Calculated properties

At the DFT (PBEsol) level, monoclinic Pt2IrAg (C2/m, monoclinic) shows a volume of 15 Å³ per atom.
According to HSEsol, orthorhombic Ba2TiSnO6 (Amm2, orthorhombic) has a calculated band gap of 3.7 eV.
At the PBE+U level, cubic Na10EuCd12 (I-43m, cubic) shows a volume of 31 Å³ per atom.
According to DFT (PBEsol), monoclinic PtNi3Ge2Si2 (Pm, monoclinic) (+3.6% biaxial strain in the (100) plane) has a density of states within about 0.2 eV of the Fermi level of 0.376 states/eV per atom, an energy relative to the unstrained cell of 20.85 meV/atom and a mean in-plane stress, positive in tension of 5.849 GPa.